{"formula": "ordered Mg2Si0.5Ge0.5", "sg": "R-3m", "case": "(11-20) slab, 11.2 Å thick", "xc": "PBE", "remark": "doubtful: it includes the strain energy of another functional's geometry", "surface energy [J/m2]": 0.81}
{"formula": "N3TaTi2", "sg": "P-3m1", "case": "neutral N vacancy defect (site 3 of 3), 48-atom simulation cell", "xc": "PBE", "density of states within about 0.4 eV of the Fermi level [states/eV per atom]": 0.417}
{"formula": "HgPbTe2", "sg": "R3m", "case": "2D slab, layer number N = 1", "xc": "r2SCAN+D3(BJ)", "mean electron effective mass [m_e]": 0.08}
{"formula": "CoFeNi", "sg": "Imm2", "case": "(010) slab, 3.5 Å thick", "xc": "MEAM (force field)", "surface energy [J/m2]": 2.14}
{"formula": "rhombohedral Bi", "sg": "R-3m", "case": "(10-11) surface, 18.6 Å film", "xc": "PBEsol", "remark": "doubtful", "density of states within about 0.2 eV of the Fermi level [states/eV per atom]": 0.193}
{"formula": "Ge5Si7", "sg": "Cm", "xc": "PBEsol", "formation energy [eV/atom]": 0.02}
{"formula": "AlGaInP3", "sg": "Imm2", "xc": "HSE06@PBE", "calculated smallest direct gap [eV]": 2.115}
{"formula": "B20 CoSi", "sg": "P213", "case": "As atom occupying a Si lattice site, 1 out of 16", "xc": "PBE", "substitution energy [eV]": 1.46}
{"formula": "vacancy-ordered double perovskite Cl6PdRb2", "sg": "Fm-3m", "case": "(111) slab, 17.1 Å thick", "xc": "PBEsol", "surface energy [J/m2]": 0.08}
{"formula": "HfO2", "sg": "P42/nmc", "case": "neutral Hf interstitial, 24-atom cell", "experiment": "undoped HfO2 (monoclinic, P21/c): band gap = 5.7 eV", "xc": "LDA", "calculated widest gap near the Fermi level [eV]": 2.472, "calculated gap between filled and empty levels [eV]": 0.645}
{"formula": "N3NbTa2", "sg": "R32", "case": "neutral Ta vacancy defect, 24-site supercell, all Δμ = 0 relative to the elemental phases", "xc": "r²SCAN", "formation energy [eV]": 3.73}
{"formula": "CdHgSSe", "sg": "P3m1", "xc": "PBE", "volume [Å³/atom]": 28.4}
{"formula": "As3GaIn2", "sg": "P3m1", "case": "(11-20) slab, 8.4 Å thick", "xc": "PBE+D3", "ionization energy [eV]": 4.88}
{"formula": "LuSbZr", "sg": "I4/mmm", "xc": "r²SCAN", "density of states within about 0.2 eV of the Fermi level [states/eV per atom]": 0.867}
{"formula": "AsBi2Cs3F18", "sg": "P-3", "xc": "LDA", "volume [Å³/atom]": 16.1}
{"formula": "Na4ZrCO6", "sg": "C2", "xc": "PBE0@PBE", "calculated band gap [eV]": 5.79}